Computed values

Formula  Space group  Functional  Electrical resistivity at 300 K [uOhm cm]
CuAl2-type Ta2Ni  I4/mcm  r2SCAN  39.7
Th5As4Se  Immm  r2SCAN  19.2
Sm2PdAs2  P63/mmc  r2SCAN  118.2
DyPd8P2  C2/m  r2SCAN  27.9
Sc5CS4  I4/m  r2SCAN  24.4
Zr3ZnO  Cmcm  r2SCAN  55.0
Mg2Cu3Si  P63/mmc  r2SCAN  7.1
La3Bi2Te  C2/m  r2SCAN  27.1
Hf3BN2  Cmcm  r2SCAN  27.9
HfTi2N  Cmmm  r2SCAN  21.1
SrZn5  Pnma  r2SCAN  36.9
Sm2Cu2Cd  P4/mbm  PBEsol  50.3